At the LAK on r2SCAN geometries level, an In atom (neighbours O at 2.03, 2.12, 2.26 and 2.27 Å; H at 1.74 Å; nearest metal In at 3.15 Å; 1.74 Å from the defect) at an O vacancy holding two H (charge 0; as two H on metals; the missing O was bonded to 4 In; nearest metals In at 2.1 Å, In at 2.4 Å, In at 2.7 Å, In at 2.8 Å and In at 3.5 Å) in In₂O₃ (amorphous) (remark: such values missed their lab check, which had only other elements; a learned potential made the glass; includes a lasting rearrangement of the glass) shows a C_Q (e²qQ/h) of ¹¹⁵In of -458 MHz and a η_Q of 0.37.
According to r2SCAN meta-GGA, a Zn atom (bonded to 3 O and 1 H; to 4 O without the defect; 1.71 Å from the defect) at an O vacancy holding one H (charge +1; as H on metal; the missing O was bonded to 2 In and 2 Zn; nearest metals Zn at 1.8 Å, Zn at 1.8 Å, In at 2.6 Å, In at 2.7 Å and Ga at 2.8 Å) in amorphous InGaZnO₄ generated with a cooling rate of 270 K/ps (remark: not checked against measurements; a learned potential made the glass; without the cell's charged background, about 0.2 eV higher per unit of positive charge; with the core hole its sign may differ) has a ΔE_B(Zn 1s, initial state) with respect to the pristine-film Zn average of 0.63 eV and a Zn 1s binding energy shift in the initial-state approximation, relative to the same atom without the defect of 0.68 eV.
At the r2SCAN+rVV10 level, the reaction Si-C + H2O → Si-OH + H-C of one molecule with one Si-C bond in hydrogenated amorphous silicon carbon nitride (SiCN:H) with 39 at.% H (model composition Si₃₆N₂₂C₂₈H₅₄) (product state for one representative 1.9 Å Si–C bond, attacked Si initially coordinated by 1 N and 3 C, leaving C by 1 H and 3 Si at 104°, 110° and 121° to that bond) (remark: the glass is a bond-switching model) shows a separation between the Si under attack and the departing C of 2.69 Å, a distance of the molecule's oxygen atom from the attacked silicon atom of 1.69 Å, a distance d(O–H) between the molecule's O and the H being transferred of 2.58 Å and a distance between the leaving-group carbon and the transferring hydrogen of 1.11 Å.
According to ωB97M-V//ωB97X-D3(BJ), the gas-phase electron-impact dissociative ionization CH₂FO + e⁻ → H⁺ + HCOF + 2e⁻ (parent molecule: fluoromethoxy radical) (remark: not checked against measurements) has a reaction threshold energy from thermochemistry at 0 K of 13.91 eV.
According to CCSD(T)//ωB97X-D3(BJ), the gas-phase dissociation InH2(OSiMe3) → InH(OSiMe3) + H (remark: not checked against measurements) has a bond dissociation energy at 0 K of 2.94 eV.
According to r2SCAN ΔSCF on r2SCAN+rVV10 geometries, a C atom (in a molecule with no bond to the surface; bonded to 2 C and S) of intact adsorbed PhSH on amorphous SiO₂ with a surface OH density of 4.1 nm⁻² (adsorbate coverage of 0.69 per nm²) (remark: its lab check passed, but had no case like this; one small patch, and a learned potential made the glass; the surface is metastable, as it has a lower form) has a C 1s binding energy (referenced to the vacuum level of the adsorbate-free surface, calibrated to one measured line) of 290.60 eV.
At the HSE06 hybrid DFT level, a vacancy of N in wurtzite AlN (P63mc) (charge -2, spin 1/2, about Cs symmetry) shows a total net spin on aluminum atoms of 0.72 electrons and a total net spin on nitrogen atoms of 0.28 electrons.
At the LAK ΔSCF on r2SCAN geometries level, an O atom (neighbours Ga at 1.86 Å (which has 4 O), Ga at 1.91 Å (4 O), Zn at 2.05 Å (4 O), Zn at 2.05 Å (4 O); 3.43 Å from the defect) at an O vacancy (charge +2; the missing O was bonded to 1 Ga and 2 Zn; nearest metals Zn at 2.5 Å, Zn at 2.5 Å, Ga at 2.9 Å, Ga at 3.1 Å and Ga at 3.4 Å) in amorphous Ga-Zn oxide (Ga:Zn = 1:2) (remark: not checked against measurements; a learned potential made the glass; includes a lasting rearrangement of the glass; without the cell's charged background, about 0.2 eV higher per unit of positive charge) shows an O 1s binding energy relative to the average for oxygen in the defect-free film of 0.69 eV.